Calculated properties

rhombohedral ScHfZr2 (space group R3m)
functional: r²SCAN
formation energy from the elements: 0.05 eV per atom

Cs2Ca3Cl8 (space group C2/m)
functional: r²SCAN+rVV10
formation energy from the elements: -2.66 eV per atom

L21 Ni2ZnGe
functional: r²SCAN
formation energy from the elements: -0.21 eV per atom

orthorhombic ZrTaSi (space group Pnma)
functional: r²SCAN
formation energy from the elements: -0.78 eV per atom

orthorhombic Ni3Cu (space group Pmmn)
functional: r²SCAN
formation energy from the elements: 0.07 eV per atom

trigonal MgFeNpO6 (space group P-31c)
functional: r²SCAN+U
formation energy from the elements: -2.42 eV per atom

orthorhombic La2NiIrGe4 (space group Amm2)
functional: r²SCAN
formation energy from the elements: -0.84 eV per atom

orthorhombic V3Ni5 (space group Cmmm)
functional: r²SCAN
formation energy from the elements: -0.15 eV per atom

monoclinic LiBeGaCl4 (space group P21/m)
functional: r²SCAN+rVV10
formation energy from the elements: -1.53 eV per atom

monoclinic K3PaPu2Se6 (space group C2/m)
functional: r²SCAN+rVV10
formation energy from the elements: -1.77 eV per atom

triclinic V2Si2O7 (space group P-1)
functional: r²SCAN+U
formation energy from the elements: -2.81 eV per atom

tetragonal NaAg2PO4 (space group I-42m)
functional: r²SCAN
formation energy from the elements: -1.58 eV per atom

cubic LiRaLaTeO6 (space group F-43m)
functional: r²SCAN
formation energy from the elements: -2.42 eV per atom

tetragonal Rh2TiSn (space group I4/mmm)
functional: r²SCAN
formation energy from the elements: -0.78 eV per atom

monoclinic NaTl2InCl6 (space group P21/c)
functional: r²SCAN+rVV10
formation energy from the elements: -1.53 eV per atom

tetragonal Ca2RuIrSi2 (space group P-4m2)
functional: r²SCAN
formation energy from the elements: -0.82 eV per atom